{"compound": "ZrSnS₂Se₂", "space_group": "C2/m, no. 12", "system": "ultrathin sheet, layer count 1", "method": "DFT (LDA)", "calculated bandgap energy [eV]": 0.0}
{"compound": "In5GaSb6", "space_group": "Cm", "system": "Bi substituting for Sb (site 4 of 6), 1 in 18", "method": "DFT (PBEsol)", "substitution energy [eV]": 0.3}
{"compound": "dichromium boride", "space_group": "I4/mcm, no. 140", "system": "C_B, 1 out of 8", "method": "r2SCAN-L", "DOS within ~0.4 eV of E_F [states/eV per atom]": 0.833}
{"compound": "Cs₂AuCuSe₂", "space_group": "C2/m, no. 12", "system": "(010) facet, t_film = 10.8 Å", "method": "hybrid DFT (HSE06)", "electron affinity χ [eV]": 0.9}